With ωB97M-V//r2SCAN+rVV10, we obtain for the reaction N-ZrCl3* + NH3 + NH3 → N-ZrCl2(NH2)* + NH3·HCl (co-reactant's ligand exchange; following N-H* + ZrCl4 → N-ZrCl3* + HCl; the grafted Zr is bonded to one N and three NH2 of the surface) on β-Si3N4(0001) with 6.0 NH2 and 6.0 NH per nm² (1.50 nm² cell) (remark: r2SCAN+rVV10 missed its lab check on barriers) an activation barrier (from the adsorbed state) of 0.70 eV, a transition-state energy (relative to the separated reactants) of -0.20 eV and a reverse barrier (from an intermediate) of 0.39 eV.
Calculations on an O atom (in C4H10AlO; bonded to C and Al, and to Hf of the surface) of the adsorbed product of the step O-H* + AlMe2(OiPr) → O-AlMe(OiPr)* + CH4 on amorphous HfO2 with 6.7 OH groups/nm² (areal coverage of 0.84 per square nanometer) with r2SCAN ΔSCF on r2SCAN+rVV10 geometries (remark: its lab check passed, but had no case like this; one small patch, and a learned potential made the glass; the product may have lower forms) yield a core-level O 1s binding energy (from the vacuum level of the adsorbate-free surface, calibrated to one measured line) of 536.29 eV, a core-level O 1s binding-energy shift (relative to the substrate's own line) of 1.94 eV, an initial-state part of the O 1s shift (relative to the substrate's own line) of 0.98 eV and a final-state (screening) part of the O 1s shift (relative to the substrate's own line) of 0.96 eV.
With ωB97M-V/SMD//B3LYP-D4 with no outer waters, we obtain for the aqueous conversion of [Ce(H2PO4)2(H2O)7]²⁺ (tricapped trigonal prismatic, singlet, ligand bound by 2 phosphoryl O, protonated at phosphoryl O ×4) to [Ce(H2PO4)(H3PO4)(OH)(H2O)5]²⁺ (dodecahedral, singlet, ligand bound by 2 phosphoryl O, protonated at phosphoryl O ×5) (balanced by liquid water; ligand, in any protonation state: phosphate) (remark: not checked against measurements) a standard Gibbs energy change at 25 °C of -5.1 kJ/mol.
With DD-r2SCAN, we obtain for a complex of substitutional carbon on the oxygen site and substitutional carbon on the silicon site in low quartz (silica) (ground-state structure at each charge state q) (remark: not checked against measurements) a transition level above valence band (+2/+1) of 3.33 eV, a pressure coefficient of the transition level's height above the valence band (+2/+1) of 46 meV/GPa and a pressure coefficient of the transition level's depth below the conduction band (+2/+1) of 83 meV/GPa.
With r2SCAN on HSE06 geometries, we obtain for a complex of substitutional lithium on the gallium site and a beryllium interstitial defect in gallium nitride (charge +1, spin 1/2, about Cs symmetry, nucleus: Be with 3 N at 1.62 to 1.75 Å and 1 Li at 1.93 Å, part of the defect, 3.0 Å from the atom with the most spin) an isotropic ⁹Be hyperfine coupling a of 0.36 MHz, an axial ⁹Be hyperfine coupling b (A∥ = a + 2b) of -0.23 MHz, a quadrupole coupling eQVzz/h of ⁹Be of 2.10 MHz and a net spin on the atom (in its Voronoi cell) of -0.004 electrons.
Calculations on a 3-atom Sn cluster on W(110), with half a layer of O in threefold hollows (2×1) (unreacted with the surface) with r2SCAN+rVV10 (remark: this method missed its lab check) yield an energy of the heaped or upright form less the flat-lying form of 0.86 eV.
With r2SCAN on r2SCAN+rVV10 geometries, we obtain for an F atom (bonded to Cl) of intact adsorbed ClF3 on clean anatase TiO2(101) surface (areal coverage of 0.86 per square nanometer) (remark: at best metastable, as a reacted form is lower) a Bader charge of F (ground state) of -0.40 e.
With r2SCAN+rVV10, we obtain for the CF2 adsorption complex on clean Cu(110) (non-dissociative adsorption, θ = 0.93 nm⁻²) a shortest bond from adsorbate C to surface Cu of 1.97 Å and a largest change in C-F bond length on adsorption of 0.033 Å.
With PBEsol on HSE06 geometries, we obtain for a complex of substitutional fluorine on the oxygen site and substitutional yttrium on the zirconium site in baddeleyite (zirconia) (charge +1, spin 1/2, on the O site with 3 Zr at a mean 2.09 Å, about C1 symmetry, nucleus: Zr with 7 O at 2.05 to 2.28 Å, 2.18 Å from the atom with the most spin) (remark: the isotropic part lacks core polarization) an axial ⁹¹Zr hyperfine coupling b (A∥ = a + 2b) of 0.37 MHz.
With PBEsol, we obtain for the band of the twist of SiH2 bonded to Cl and Si (one mode per cell) at the reacting site after the step SiH2Cl2(g) → SiH2Cl* + Cl* (at two neighbouring top atoms (bare Si and bare Si)) on Si(111) slab with H atoms on the remaining surface sites (computational cell 1.2 nm² in area) (remark: the product may have lower forms) a harmonic wavenumber of 653 cm-1.
With r2SCAN ΔSCF on r2SCAN+rVV10 geometries, we obtain for an Al atom (bonded to 3 N, and to 3 Mo of the surface) of intact adsorbed Al(NMe2)3 on clean Mo(110) (areal coverage of 0.89 per square nanometer) (remark: its lab check passed, but had no case like this; its calibration, in a metal, may not carry over) a core-level Al 2p3/2 binding energy (from the Fermi level, calibrated to one measured line) of 73.43 eV.
Calculations on an isolated 2.94 nm thick (110) slab of molybdenum disilicide (I4/mmm) (13 layers of atoms, upper face decorated with ordered nitrogen adatoms (5.6 nm⁻²), J ∥ [1-10], T = 300 K) with r²SCAN (remark: not checked against measurements) yield a ballistic conductance per width (Fermi level shifted by -0.2 eV) of 5.02 G₀/nm, a ballistic conductance per width (Fermi level shifted by -0.1 eV) of 4.20 G₀/nm, a ballistic conductance per width (Fermi level shifted by +0.1 eV) of 7.87 G₀/nm and a ballistic conductance per width (Fermi level shifted by +0.2 eV) of 7.93 G₀/nm.
Calculations on an intermediate of the gas-phase ligand exchange Ru(EtCp)(dmpd) + AlCl3 → Ru(dmpd)Cl + Al(EtCp)Cl2 (singlet, with both the old and the new bonds; dmpd: 2,4-dimethylpentadienyl) with r2SCAN-D4//ωB97X-D3(BJ) (remark: not checked against measurements) yield an enthalpy at 298 K relative to the separated reactants of -5.6 kJ/mol.
Calculations on an O atom (bonded to 4 In; 3.90 Å from the defect) at an O vacancy (charge 0; the missing O was bonded to 4 In; nearest metals In at 1.5 Å, In at 2.2 Å, In at 2.2 Å, In at 2.5 Å and In at 3.7 Å) in amorphous InGaO_x (In/Ga = 3/1) with LAK on r2SCAN geometries (remark: such values missed their lab check; a learned potential made the glass) yield a quadrupole coupling C_Q of ¹⁷O of 1.79 MHz.
With r²SCAN, we obtain for V_O + 2 H near the m-HfO2(001)/a-SiO2 interface (within monoclinic HfO2, 2.5 Å away from interface no. 1) (remark: one site in one model; the passivant doesn't stay bonded at the defect; its depth differs with its charge; not checked against measurements) a binding energy (positive if bound) relative to 2 free H atoms (Fermi level at the VBM of monoclinic HfO2) of 8.31 eV.
With r²SCAN, we obtain for a complex of substitutional boron on the aluminum site and substitutional silicon on the aluminum site in aluminum nitride (charge -1, atom: Si with 4 N at 1.68 to 1.80 Å, part of the defect) a Bader charge of Si (ground state) of 3.02 e.
Calculations on the aqueous cleavage of the Si-N bond of Si(CH2SiH3)(OH)2-NHSiH3 (a cluster model of SiCN) by H3PO4 with H3O⁺ (3 further explicit waters, etchant at 1 mol/L, its parts already together, associative path) with ωB97M-V/SMD//B3LYP-D4 (remark: this method missed its lab check; the change with temperature is unreliable; ωB97M-V's Si-N barriers are far below those from measured etch rates) yield a Gibbs energy barrier at 80 °C (largest rise from the reactants or any minimum reached first) of 57.0 kJ/mol, a log10 of the Eyring rate per bond in s⁻¹ (80 °C, 1 mol/L of preassociated etchant) of 4.4, a Gibbs energy barrier at 160 °C (largest rise from the reactants or any minimum reached first) of 76.2 kJ/mol and a log10 of the Eyring rate per bond in s⁻¹ (160 °C, 1 mol/L of preassociated etchant) of 3.8.
With optB88-vdW//rev-vdW-DF2, we obtain for the reaction SiH3SiH2* → SiH3* + SiH2* on Ni-terminated δ-Ni2Si(100) (axes b < a < c) precovered with 13.4 Si per nm² (slab area 1.05 × 10⁻¹⁴ cm² per cell) (remark: not checked against measurements; the surface itself rearranges) a reaction energy (each species adsorbed separately) of -0.31 eV.
Calculations on a complex of substitutional gallium on the aluminum site and substitutional magnesium on the aluminum site in alpha-alumina (R-3c) (charge +1, spin 1, about C1 symmetry, nucleus: O with 4 Al at 1.88 to 2.05 Å, 7.2 Å from the atom with the most spin) with HSE06 yield an isotropic ¹⁷O hyperfine coupling a of -11.5 MHz, an axial ¹⁷O hyperfine coupling b (A∥ = a + 2b) of -15.4 MHz, a net spin on the atom (in its Voronoi cell) of 0.180 electrons, a net s spin on the atom (in its PAW sphere) of 0.004 electrons and a net p spin on the atom (in its PAW sphere) of 0.158 electrons.
Calculations on the reaction Si2Cl6 → SiCl3* + SiCl3* (dissociative adsorption; SiCl3 = trichlorosilyl) on bare MgO(100) (1.41 nm² cell) with rev-vdW-DF2//r2SCAN+rVV10 (remark: r2SCAN+rVV10 missed its lab check on barriers) yield an activation barrier (from the start of the path) of 0.68 eV, a transition-state energy (relative to the separated reactants) of 0.29 eV, a reverse barrier (from the adsorbed state) of 1.78 eV and an overall barrier (largest rise from any state to a later one) of 0.68 eV.
Calculations on a Cl atom (bonded to Hf, and to Ru of the surface; one of 2 alike) of intact adsorbed HfCp2Cl2 on clean Ru(0001) (areal coverage of 0.99 per square nanometer) with PBEsol ΔSCF on r2SCAN+rVV10 geometries (remark: its lab check passed, but had no case like this; partly dissociated, with a bond stretched by over 18%) yield a core-level Cl 2p3/2 binding energy (from the Fermi level, calibrated to one measured line) of 198.83 eV.
With r2SCAN + Kubo-Greenwood on PBEsol geometries, we obtain for randomly placed Mg atoms on Al sites in CuAl2 (I4/mcm) (11.9 per 100 lattice sites, or 18% of the Al sites, atoms at rest, averaged over directions) a residual resistivity of 21.3 μΩ cm and a residual resistivity per defect concentration of 1.8 μΩ cm per % of sites.
With r²SCAN, we obtain for Sn in solid solution in divanadium nitride (P-31m) (chemical-potential range limited by precipitation of the pure elements or by vacancies forming spontaneously, without other compounds as competing phases) (remark: this method missed its lab check; this route is in doubt) an equilibrium activation energy of diffusion by V vacancies, from its most stable site (V-rich) of 4.94 eV and an equilibrium activation energy of diffusion by V vacancies, from its most stable site (N-rich) of 3.30 eV.
Calculations on polar orthorhombic (Pca21) ZrO2 with Sn on 6.25% of the cation sites ((111) film, 0% biaxial strain, Zr30Sn2O64 SQS cell, homogeneous polarization switching via the tetragonal phase) with HSE06 on r2SCAN+rVV10 geometries (remark: not checked against measurements) yield a switching barrier of 37.6 meV per formula unit.
Calculations on the transition state of the gas-phase abstraction Ru(CH2CHCHCH2)(PhEt) + O → Ru(cyclo[C(CHCH3)CHCHCHCHCH])(CH2CHCHCH2) + OH (triplet path; PhEt: ethylbenzene) with ωB97X-V yield a magnitude of the imaginary frequency of 2117 cm-1, a Ru-O distance (additional bond between the two reactants) of 1.88 Å, a Ru-O Mayer bond order (additional bond between the two reactants) of 0.93, a total Hirshfeld charge on the first reactant's atoms of 0.38 e and a net spin population on the first reactant's atoms of 1.56.
With r2SCAN+rVV10, we obtain for an isolated F atom on a single MoTe2 layer (remark: may depend on the cell and k-mesh) a distance to the nearest Te atom (at the easiest hop's saddle) of 2.54 Å, a height above the clean surface's outermost atom (at the easiest hop's saddle) of 1.55 Å, a Bader charge (at the easiest hop's saddle) of -0.76 e and a magnitude of its Hirshfeld spin moment (at the easiest hop's saddle) of 0.01 μB.
With rev-vdW-DF2, we obtain for Ir(C2H4)2Cp adsorbed on Ir(111) precovered with 5.6 NH per nm² (1.61 nm² cell) (remark: this method missed its lab check on clean surfaces; the search may have missed a lower arrangement of the layer) a formation energy (against Ir(C2H4)2Cp(g)) of -0.91 eV.
Calculations on an ordered monolayer of the phosphonic acid C8H19O3P (R-PO(OH)2 → RPO3H* + H*, R = octyl, H* on a surface anion) on clean rutile GeO2 (110) surface (3.74 × 10¹⁴ molecules/cm², 2 per cell) with optB88-vdW on rev-vdW-DF2 geometries (remark: this kind of calculation missed its lab check; sensitive to the slab's thickness; such changes were mostly too negative; a proton has passed between the heads, so the equation gives their average form) yield a change in work function on coating (the step in the vacuum level, with no band bending) of -2.32 eV.
Calculations on the reaction Rh(hfac)(CO)2* → Rh(hfac)(CO)* + CO* on Rh(111) precovered with 5.7 CO per nm² (1.57 nm² cell, hfac: hexafluoroacetylacetonate) with rev-vdW-DF2 yield a Rh-C distance in the transition state (breaking bond) of 2.75 Å, a magnitude of the transition state's imaginary frequency (rigid slab) of 174 cm-1, a net Bader charge on the adsorbate in the transition state of -0.52 e and a zero-point correction to the forward barrier of -0.01 eV.
With HSE06 ΔSCF on r2SCAN geometries, we obtain for an O atom (neighbours Ga at 1.88 Å (which has 4 O), Zn at 1.98 Å (4 O), Zn at 2.15 Å (5 O), In at 2.23 Å (6 O)) in amorphous oxide with a metal composition of In:Ga:Zn = 2:1:1 (melt-quench model no. 8, without defects) (remark: not checked against measurements; a learned potential made the glass) a core-level O 1s binding-energy shift (relative to its element's mean in the defect-free film) of -0.30 eV.
With HISS, we obtain for an In vacancy near the pseudomorphic In0.5Ga0.5As/InP(001) interface (3.7 Å into the InP from interface 1, at a site bonded to 4 P, Fermi level at the VBM of In0.5Ga0.5As, against tetragonal In) (remark: one site in one model; the defect moves or rebonds away from this site; a hybrid's energy for a metal is a doubtful reference; not checked against measurements) a formation energy (charge +1) of 3.58 eV and a formation energy (charge 0) of 4.49 eV.
Calculations on a-Ga-Zn-O (Ga:Zn = 2:1) containing an O_i defect (at a site where it rests at charge 0 as a peroxide ion, with O bonded to Ga at 1.89 Å, Ga at 2.00 Å, Zn at 2.45 Å, and O bonded to Zn at 1.97 Å, Ga at 2.07 Å) with r²SCAN (remark: a learned potential made the glass; not checked against measurements, and a related check on crystals missed; a single hole may be bound too weakly; one site in one model) yield an effective correlation energy U of -0.30 eV.